Within r²SCAN+D3(BJ), AsTe in Fm-3m, #225 (+0.5% axial strain in the [001] direction) is found to have a DOS within ~0.2 eV of E<sub>F</sub> of 0.470 states/eV per atom, an average Fermi velocity of 16.07 10⁵ m/s, a strain energy E<sub>s</sub> of 0.220 meV/atom and a tension-positive uniaxial stress of 0.676 GPa.
Within MS1, rock-salt InAs (under an applied pressure of 4 GPa) is found to have a DOS within ~0.2 eV of E<sub>F</sub> of 0.516 states/eV per atom and an average Fermi velocity of 8.972 10⁵ m/s.
PbZnTe<sub>2</sub> in I-42d, #122 was studied in HSE06, where its E<sub>f</sub> equals -0.4 eV per atom.
SrNiPdSi in P6<sub>3</sub>mc, #186 was studied in PBEsol, where its E<sub>f</sub> equals -0.6 eV per atom.
AuAlSiO<sub>4</sub> in I-4, #82 was studied in HSE06, where its calculated direct gap E<sub>g</sub>,dir equals 2.665 eV.
HgB2GeO6 in R-3 (-2.25% biaxial strain in the (11-20) plane) was studied in PET-OMAD-S (machine-learned potential), where its average volume per atom equals 10 Å³ per atom.
LuSbO4 in P21/c (on the lattice of LuBiO4) was studied in HSE06, where its calculated band gap equals 3.7 eV.
Within r2SCAN, Pb<sub>4</sub>V<sub>3</sub>O<sub>10</sub> in I4/mmm, #139 is found to have an E<sub>f</sub> of -2.0 eV per atom.
Ta<sub>8</sub>Re in I4/mmm, #139 was studied in HSE06, where its E<sub>f</sub> equals -0.1 eV per atom.
Within HSE06, Mg<sub>4</sub>La<sub>2</sub>PtCd in Amm2, #38 is found to have a DOS within ~0.2 eV of E<sub>F</sub> of 0.502 states/eV per atom, a polycrystalline shear modulus in the Voigt-Reuss-Hill approximation of 23.55 GPa, an E<sub>VRH</sub> of 61.03 GPa, a polycrystalline Poisson's ratio ν (Hill average) of 0.295, a longitudinal wave velocity of the polycrystalline aggregate of 3.795 km s⁻¹ and a polycrystalline shear wave velocity of 2.045 km s⁻¹.
Within PBEsol, CaIn<sub>2</sub>Sb in P4/mmm, #123 (remark: doubtful) is found to have an average Fermi velocity of 7.538 10⁵ m/s.
Within r2SCAN, K2PdS2 in Cmc21 (remark: without LO-TO splitting) is found to have a highest-frequency Γ mode without LO–TO splitting of 325 cm^-1.
Within PBEsol+SOC, NiWO<sub>4</sub> in P2/c, #13 (under an applied pressure of 8 GPa) is found to have a magnetic moment per atom of 0.3 Bohr magnetons per atom.
spinel CdGa<sub>2</sub>O<sub>4</sub> (under an applied pressure of 4 GPa) was studied in WC+SOC, where its electron effective mass equals 0.20 mₑ.
V<sub>2</sub>MoSe<sub>6</sub> in P-6m2, #187 was studied in SOGGA (remark: doubtful: it includes the strain energy of another functional's geometry), where its E<sub>f</sub> equals -0.7 eV per atom.
La2Pd4Ga3Si in P-4m2 was studied in r²SCAN+SOC, where its average volume per atom equals 19 Å³ per atom.
Within HISS, VRu8 in I4/mmm is found to have a DOS within ~0.2 eV of E<sub>F</sub> of 0.853 states/eV per atom.
K2ScTlCl6 in R3 (R3 order with 20% unlike pairs) was studied in PBEsol, where its E<sub>rel</sub> (reference: R3 ordering, 100% unlike pairs) equals -0.457 meV/atom.
Nb<sub>3</sub>Ru<sub>4</sub>Sn in R-3m, #166 was studied in PET-MAD-S 1.6 (machine-learned potential) (remark: doubtful: the cell is unstable against strain in DFT), where its c<sub>44</sub> equals 21.63 GPa, its polycrystalline Poisson's ratio ν (Hill average) equals 0.430, its longitudinal wave velocity of the polycrystalline aggregate equals 4.583 km s⁻¹, its polycrystalline shear wave velocity equals 1.606 km s⁻¹ and its Debye temperature derived from elastic moduli equals 215.8 K.
RuCu<sub>3</sub>Al<sub>3</sub> in R3m, #160 was studied in PET-OMat-S (machine-learned potential), where its polycrystalline shear modulus in the Voigt-Reuss-Hill approximation equals 45.77 GPa, its E<sub>VRH</sub> equals 122.2 GPa, its c<sub>11</sub> equals 185.8 GPa, its c<sub>12</sub> equals 95.45 GPa, its c<sub>13</sub> equals 75.12 GPa and its c<sub>33</sub> equals 250.8 GPa.
MgScNO in Pbcm, #57 (under an applied pressure of 6 GPa) was studied in TASK, where its calculated direct gap E<sub>g</sub>,dir equals 2.384 eV.
LuScTa<sub>2</sub>O<sub>8</sub> in P2, #3 (+1.5% (100) biaxial strain, out-of-plane dimension fixed) was studied in r2SCAN, where its direction-averaged hole mass m<sub>h</sub> (harmonic mean) equals 2.229 mₑ, its strain energy E<sub>s</sub> equals 5.113 meV/atom and its average in-plane stress (tensile positive) equals 5.100 GPa.
Within v2-sregTM, Cs<sub>2</sub>NaMnH<sub>6</sub> in P-3m1, #164 is found to have an electron effective mass of 1.66 mₑ.
Ba<sub>2</sub>Sb<sub>3</sub>AsP<sub>2</sub> in P1, #1 was studied in HSE06, where its calculated direct gap E<sub>g</sub>,dir equals 1.042 eV.